Crystal	Symmetry	System	Theory	Remark	Carbon-13 contact hyperfine coupling [MHz]	Anisotropic ¹³C HFC A_aniso (A∥ = A_iso + 2A_aniso) [MHz]	Voronoi spin population of the atom [electrons]	Local s-channel spin population (PAW-sphere projection) [electrons]
4H-SiC	P63mc	Ga on Si's site next to S on C's site, 4H polytype, charge 0, spin 1/2, on the hexagonal site of C and the hexagonal site of Si, about C1 symmetry, nucleus: C with 4 Si at 1.88 to 1.89 Å, 3.56 Å from the atom with the most spin	HSE	may not be the lowest state of this charge; the cell is far too small for this state; sensitive to the k-mesh	34.0	-0.18	0.006	0.004